Computed values

Formula & System & Method & Remark & net Ir GPC at 100 °C [atoms/nm²] \\
\hline
thermal ALD of Ir on Ir(211) from Ir(acac)(CO)2, then O3, then H2 & doses: 10 Pa for 2 s then 100 Pa for 10 s then 100 Pa for 10 s, with 5 s purges, acac: acetylacetonate & a mean-field microkinetic model on optB88-vdW//rev-vdW-DF2 (worse than guessing on published processes) & this model missed its lab check; every site acts as a step edge in the model; the precursor already loosens a ligand as it lands; the model has no sink for the precursor's carbon, so any that stays limits growth; no growth of Ir, with solid C favoured; that may be false, as this functional puts deposition too far uphill & 0.00 \\